Simulation summary

| crystal | space group | functional | remark | result |
|---|---|---|---|---|
| MnAsSiO | Pmma | r2SCAN | not the ground state; doubtful: it relaxed to a cell whose proportions differ from the given one's by over 8% | DOS within ~0.2 eV of E_F 0.252 states/eV per atom; spin polarization around the Fermi energy 10.42 %; largest local spin magnetic moment μ_spin 4.176 μB |
| Ta2Au2C | R-3m | r2SCAN | - | C33 314.3 GPa; C44 77.47 GPa; VRH Poisson's ratio 0.355; polycrystalline longitudinal sound velocity 4.174 km s⁻¹; v_t (polycrystal) 1.977 km s⁻¹; θ_D from elastic constants 266.3 K |